compound & symmetry & method & lowest zone-center optical mode frequency found in either magnetic configuration [cm⁻¹] \\
\hline
WVCl6 & P-31m & r2SCAN+U+rVV10 & -69 \\